With r2SCAN+rVV10, we obtain for the (110) surface of AgSn4Se5 (I4/m, #87) a specific surface energy of 0.43 J/m².

Calculations on hafnium tin carbide MAX phase with the bands' velocities (r2SCAN, with PBEsol's spin-orbit correction) yield a r²SCAN intraband plasma frequency with spin-orbit coupling correction, if any of 5.07 eV.